DFT results

According to r²SCAN, MoRu<sub>5</sub> (Cmmm, orthorhombic) (at 6 GPa) (remark: doubtful: two programs disagree under PBEsol) has an extinction coefficient at 589 nm of 5.354 and an extinction coefficient at 193 nm of 2.665.
According to EAM (force field), Co<sub>4</sub>PtFe (Pmm2, orthorhombic) (remark: without LO-TO splitting) has a top optical phonon of 296 cm⁻¹.
According to r²SCAN, Au3NbS3Se (R3m) has a volume of 26.2 Å³ per atom.
At the MS2 level, Pb2SnHgSe4 (P2/m) shows a theoretical band gap of 0.00 eV.
At the TPSS level, Li<sub>2</sub>O<sub>8</sub>IBr (I-4m2, tetragonal) shows a theoretical band gap of 2.68 eV.
According to r²SCAN, Al<sub>8</sub>Sb<sub>7</sub>As (Fmm2, orthorhombic) has a hole mass (harmonic mean over directions) of 0.207 m_e, a shear modulus (Hill average) of 33.63 GPa, a Young's modulus (Hill average) of 84.53 GPa, a Poisson's ratio (Hill average) of 0.257 and a Vickers hardness (empirical estimate) of 5.079 GPa.
At the SevenNet-0 (machine-learned potential) level, SrFe<sub>2</sub>ZrO<sub>6</sub> (P4/mmm, tetragonal) shows a lowest optical phonon at the zone centre (negative if imaginary) of -268.2 cm⁻¹.
At the GGA-PBEsol level, RbMg4PAs2 (P4/mmm) shows a density of 3.028 g/cm³, a mean distance to the nearest neighbour of 2.764 Å, a lattice constant a of 4.396 Å, a lattice constant c of 10.32 Å and a mean distance from the Rb site to its 20 nearest neighbours of 4.055 Å.
According to HSE12+SOC, WSnS4 (Cm) (on the lattice of WSnSe4) has a density of states within about 0.2 eV of the Fermi level of 0.159 states/eV per atom.
At the GGA-PBEsol level, FeRhO<sub>4</sub> (I4<sub>1</sub>md, tetragonal) shows a volume of 9.4 Å³ per atom.
At the GGA-PBEsol level, TaNiGa (P-62m, hexagonal) (+1% biaxial strain in the (0001) plane) shows a theoretical band gap of 0.00 eV.
According to PBEsol+D3(BJ), Mg2Al2Se5 (P-3m1) (at 3 GPa) has a theoretical band gap of 1.42 eV.
At the vdW-DF2 level, TiSn<sub>2</sub>S<sub>3</sub>Se<sub>3</sub> (R3, rhombohedral) (+1% uniaxial strain along [11-20]) (remark: doubtful: the gap is so narrow that the bands may be crossed or inverted) shows a theoretical smallest direct gap of 0.521 eV.
According to HSE, gallium oxide (Pnma, orthorhombic) (on the lattice of Sc2O3) has a theoretical band gap of 2.64 eV. Measurements on unstrained Ga2O3 (monoclinic, C2/m) find a band gap of 4.9 eV.
At the r²SCAN level, La4Ti3O12 (R-3) (+1.8% shear strain between [11-20] and [1-100]) shows an energy relative to the unstrained cell of 1.175 meV/atom and a shear stress of 1.698 GPa.
According to SCAN+rVV10, BiGaSeO<sub>6</sub> (P312, trigonal) has a mean electron mass of 0.75 electron masses.